DFT results

Within one-shot HSE06 on r2SCAN+rVV10 orbitals and geometries, a freestanding (101)-oriented Hf0.5Zr0.5O2 thin film 8 cation layers thick, cut from the ferroelectric orthorhombic Pca2_1 phase (polar axis c, Hf and Zr in alternate planes, with 1 HF taken up on each face per 37 Å² cell) (remark: not checked against measurements; it may have no barrier to the lower form; sensitive to the arrangement of H; only metastable; the k-mesh can miss a band edge) is found to have an ionisation energy (polarization's positive face) of 6.73 eV, an ionisation energy (polarization's negative face) of 8.94 eV, an electron affinity (polarization's positive face) of 2.12 eV, an electron affinity (polarization's negative face) of 4.33 eV and a theoretical band gap (counting any surface states) of 4.61 eV.